Computed values

When CGaNSi [P3m1] is calculated with r2SCAN, the binding energy of a hydrogen-like donor is 43.8 meV, the orbital radius of a hydrogen-like donor is 16.5 Å and the static permittivity that screens a point charge is 9.9.

We ran r2SCAN on an Al3Si(111) slab [Pm-3m] and found that its work function is 4.09 eV.